HISS predicts that B on Ga's site next to a vacancy of As in zinc-blende GaAs (F-43m) (net spin 0 μB at charge +3 and 1 μB at charge +2) (remark: one charge is never the lowest (negative U); such values missed their lab check) has a vertical transition energy for radiative electron capture, initial charge state +3 of 1.01 eV, a vertical electron photoionization energy of the defect in charge state +2 of 1.61 eV, a photon energy of vertical emission on hole capture at charge +2, if radiative of 0.11 eV and an E<sub>opt</sub> (vertical), hole photoionization to the valence band from charge +3 of 0.71 eV.
r2SCAN+rVV10 predicts that the band of the Al-O stretch of OH bonded to Al and In (mixed with the Al-O stretch of O bonded to Al and two Zn; one mode per cell) at the reacting site after the step O-H* + O-AlCl2* → (O)2AlCl* + HCl (earlier: AlCl3 monomer binds at O-H and loses Cl as HCl) on amorphous InGaZnO<sub>4</sub> with 6.9 OH/nm² (cell area 1.2 nm²) (remark: not checked against measurements; one small patch, and a learned potential made the glass; other bonds also changed, which the equation doesn't show; the product may have lower forms) has an out-of-plane IR intensity per cell of 8.6 km/mol.
HSE06 on r2SCAN+rVV10 geometries gives zinc blende ZnO with Na on 4.17% of the cation sites and compensating vacancies on 2.08% of the O sites (stress-free, one quasi-random Zn46Na2O47 cell) (remark: not checked against measurements) an energy referenced to the wurtzite polymorph of 24.9 meV per formula unit.
r2SCAN+rVV10 gives a shorted capacitor of polar (Pca21) Hf0.5Zr0.5O2 (001) between O-ended IrO2(100) electrodes (8 cation planes thick, ordered alloy, rutile IrO2 strained to fit the film, abrupt single-domain model, polarization counted from cubic fluorite, with 1/2 N added for each outermost cation at its top interface, polarized toward the top interface) (remark: not checked against measurements) an out-of-plane E-field in the film (negative if depolarizing) of -4.6 MV/cm.
hybrid DFT (HSE06) predicts that Mo on In's site next to N on O's site in bixbyite In2O3 (Ia-3) (in its lowest form at each charge) (remark: not checked against measurements) has a change in defect formation energy at -1.5% volumetric strain under hydrostatic deformation, charge state +2, Fermi level at the VBM of -26 meV, a change in defect formation energy at +1.5% volumetric strain under hydrostatic deformation, charge state +2, Fermi level at the VBM of 21 meV, a formation energy shift for q = +2 at E<sub>F</sub> = E<sub>V</sub> under -2% in-plane biaxial strain on (001), energetically preferred orientation of 4 meV, a formation energy shift for q = +2 at E<sub>F</sub> = E<sub>V</sub> under +2% in-plane biaxial strain on (001), energetically preferred orientation of 32 meV, a ΔE<sub>form</sub> (-1% strain, uniaxial stress ∥ [110], q = +2, E<sub>F</sub> at VBM, most stable orientation) of -19 meV and a ΔE<sub>form</sub> (+1% strain, uniaxial stress ∥ [110], q = +2, E<sub>F</sub> at VBM, most stable orientation) of -26 meV.
HSE06 on r2SCAN geometries gives an O atom (bonded to 2 In and 1 Ga at 1.84 to 2.13 Å) in a-In–Ga–Zn–O with cation ratio In:Ga:Zn = 1:1:2 (melt-quench model no. 7, without defects) (remark: such values missed their lab check; a learned potential made the glass) a ¹⁷O quadrupole coupling constant (C_Q) of 5.43 MHz.
DFT (LDA) predicts that perovskite KNbO3 ((110) film at -2% biaxial strain, space group Amm2, pseudocubic axes a ≤ b) (remark: not checked against measurements; the cell is polar, so this may be a frozen ferroelectric's response) has an ionic polarisation using formal charges of 22.3 μC/cm2.
TASK on r2SCAN geometries predicts that heavily doped Ge (Fd-3m) with Be substituting for 1.56% of the host atoms (6.8×10²⁰ cm⁻³) (periodic dopants in the neutral charge state, undoped r2SCAN lattice vectors, spin-orbit effects omitted, bottom of the conduction band taken at L) (remark: the same calculation in HSE06 missed its lab check) has a blue shift of the absorption edge of the undoped host at the same hole concentration in jellium of 0.967 eV, an optical mass m<sub>opt</sub> with the acceptors replaced by host atoms and jellium at the same hole count of 0.299 m_e and an unscreened plasma energy of the undoped host at the same hole concentration with a jellium background of 2.51 eV.